Simulation summary

triclinic lithium lead manganese oxide Li<sub>3</sub>PbMnO<sub>6</sub> (P1); DFT (r2SCAN); m*<sub>DOS</sub> (electrons) 14 m₀; N<sub>C</sub> (300 K) 1.3e+21 cm^-3; energy of the next same-spin conduction band above the lowest conduction band 1.19 eV; effective mass of holes 5.6 m₀; hole density-of-states effective mass 5.2 m₀; effective density of states in the valence band at 300 K 3e+20 cm^-3
TlSrFe2Br8 (P1); r2SCAN+U+rVV10; m*<sub>DOS</sub> (electrons) 14 m₀; N<sub>C</sub> (300 K) 1.3e+21 cm^-3; energy of the next same-spin conduction band above the lowest conduction band 0.04 eV; hole density-of-states effective mass 11 m₀; effective density of states in the valence band at 300 K 9.6e+20 cm^-3; energy separation to the next valence band of the same spin 0.56 eV
Tl2CrCl3F (Cmmm); r2SCAN+U+rVV10; m*<sub>DOS</sub> (electrons) 0.36 m₀; N<sub>C</sub> (300 K) 5.4e+18 cm^-3; energy of the next same-spin conduction band above the lowest conduction band 0.54 eV; effective mass of holes 4.3 m₀; hole density-of-states effective mass 9.5 m₀; effective density of states in the valence band at 300 K 7.3e+20 cm^-3
tetragonal barium cobalt nitride Ba<sub>2</sub>CoN<sub>2</sub> (I4/mmm); DFT (r2SCAN); m*<sub>DOS</sub> (electrons) 1.9 m₀; N<sub>C</sub> (300 K) 6.4e+19 cm^-3; energy of the next same-spin conduction band above the lowest conduction band 0.99 eV; effective mass of holes 8.3 m₀; hole density-of-states effective mass 12 m₀; effective density of states in the valence band at 300 K 1e+21 cm^-3
rhombohedral CsTeF<sub>6</sub> (R-3m); DFT (r2SCAN); m*<sub>DOS</sub> (electrons) 5.6 m₀; N<sub>C</sub> (300 K) 3.3e+20 cm^-3; energy of the next same-spin conduction band above the lowest conduction band 4.42 eV; effective mass of holes 11 m₀; hole density-of-states effective mass 15 m₀; effective density of states in the valence band at 300 K 1.5e+21 cm^-3
monoclinic NpK<sub>2</sub>I<sub>2</sub>Cl<sub>4</sub> (C2/m); r2SCAN+rVV10; m*<sub>DOS</sub> (electrons) 12 m₀; N<sub>C</sub> (300 K) 1e+21 cm^-3; energy of the next same-spin conduction band above the lowest conduction band 0.07 eV; effective mass of holes 6.3 m₀; hole density-of-states effective mass 6.0 m₀; effective density of states in the valence band at 300 K 3.7e+20 cm^-3
Sr4PaN4 (C2/m); r2SCAN+rVV10; m*<sub>DOS</sub> (electrons) 7.2 m₀; N<sub>C</sub> (300 K) 4.8e+20 cm^-3; energy of the next same-spin conduction band above the lowest conduction band 0.50 eV; effective mass of holes 5.1 m₀; hole density-of-states effective mass 6.5 m₀; effective density of states in the valence band at 300 K 4.1e+20 cm^-3
monoclinic magnesium manganese technetium nitride Mg<sub>2</sub>MnTcN<sub>4</sub> (P2); DFT (r2SCAN); m*<sub>DOS</sub> (electrons) 2.8 m₀; N<sub>C</sub> (300 K) 1.2e+20 cm^-3; energy of the next same-spin conduction band above the lowest conduction band 0.16 eV; absolute energy difference between the majority- and minority-spin conduction band edges 0.00 eV; effective mass of holes 0.80 m₀; hole density-of-states effective mass 0.94 m₀